First-principles data

When a B atom (bonded to 3 F, and to O of the surface) of intact adsorbed BF3 on amorphous Al2O3 with 7.2 OH per nm² (coverage 0.90 per nm²) is calculated with r2SCAN on r2SCAN+rVV10 geometries (remark: one small patch, and a learned potential made the glass; the surface is metastable, as it has a lower form; a bond of the surface opens), the ground-state QTAIM charge of B is 2.46 e, the B Bader charge (core-hole state, incl. hole charge) is 2.33 e and the Bader electron gain ΔN of the adsorbate in response to core ionization (overestimates the transferred charge) is 0.40.
We ran r2SCAN on the H–H complex (H<sub>i</sub>–H<sub>i</sub>) in hexagonal boron nitride (expt. lattice, Q = 0) and found that its average net Bader charge of 6 boron atoms at a distance of 2.4 Å from the defect centre is 2.22 e, its average net Bader charge of 2 nitrogen atoms at a distance of 2.4 Å from the defect centre is -2.21 e, its average net Bader charge of 4 nitrogen atoms at a distance of 2.5 Å from the defect centre is -2.21 e and its average net Bader charge of 2 boron atoms at a distance of 3.4 Å from the defect centre is 2.22 e.
We ran r2SCAN on one boron atom introduced into the amorphous Ta<sub>2</sub>N structure (in one cell, at the highest saddle of the easiest endless path, with nearby atoms N 1.55, Ta 2.19, Ta 2.20, Ta 2.31, Ta 2.33, Ta 2.34, Ta 2.77 Å away) (remark: a learned potential made the glass) and found that its Bader charge Q<sub>B</sub> of boron is -0.50 e, its estimated partial volume per B atom is 5.5 Å³ and its maximum host-atom displacement (Ta atom) is 0.59 Å.
We ran r2SCAN on the F–B complex (F<sub>O</sub>–B<sub>Si</sub>) in alpha-quartz silica (P3<sub>2</sub>21) (charge 0, atom: B with 3 O at 1.36 to 1.37 Å, part of the defect) and found that its B Bader charge q (ground state) is 2.40 e.
We ran r2SCAN on the F–B complex (F<sub>i</sub>–B<sub>Si</sub>) in 4H-silicon carbide (4H polytype, charge 0, on the Si site with 4 C at 1.89 to 1.90 Å, atom: B with 1 F at 1.52 Å and 3 C at 1.67 to 1.72 Å, part of the defect) and found that its B Bader charge q (ground state) is 1.87 e.
When one B atom captured by the Ta monovacancy in TaC (tantalum carbide) (Fm-3m) (nearest neighbors of B: 3 C) is calculated with r2SCAN, the QTAIM atomic charge q(B) is 1.70 e and the B Bader volume is 3.6 Å³.
We ran r2SCAN on r2SCAN+rVV10 geometries on a B atom (in BCl2; bonded to 2 Cl, and to O of the surface) of reacted BCl3 (split into BCl2 (on O and Ru) and Cl (on Ru)) on (2×2)-O/Ru(0001) (0.25 ML, hcp hollow) (at a coverage of 0.99/nm²) (remark: other products may be lower) and found that its ground-state QTAIM charge of B is 2.14 e, its B Bader charge (core-hole state, incl. hole charge) is 1.14 e and its Bader electron gain ΔN of the adsorbate in response to core ionization (overestimates the transferred charge) is 1.01.
We ran r2SCAN on r2SCAN+rVV10 geometries on a B atom (bonded to 3 Cl, and to Si of the surface) of intact adsorbed BCl3 on bare C54-TiSi2(001) (coverage 0.64 per nm²) (remark: the thin slab distorts; the surface is metastable, as it has a lower form) and found that its ground-state QTAIM charge of B is 0.84 e, its B Bader charge (core-hole state, incl. hole charge) is -0.14 e and its Bader electron gain ΔN of the adsorbate in response to core ionization (overestimates the transferred charge) is 0.73.